gaseous Ti2(OiPr)6Cl2 in the saturated vapor over solid Ti2(OiPr)6Cl2, crystal type: molecular, space group: P43212, formula units per primitive cell: 4 | rev-vdW-DF2 (remark: this method missed its lab check on differences between like compounds; melting and decomposition are ignored; this method overstates metal-organics' vapor pressures, on average over tenfold; a very soft mode may overstate the entropy and pressure; this functional's sublimation energies depend on the pseudopotentials) | mol. frac. at temp. where VP is 1 Torr: 2.3e-06